DFT results

Compound	Symmetry	Theory	Theoretical density [g/cc]	Signed distance to the hull of all other phases (positive above) [meV/atom]	Cohesive energy per atom [eV per atom]
Ag1 Rb2 S4 Ta1	Fddd, #70	r2SCAN+rVV10	4.20	-9	4.37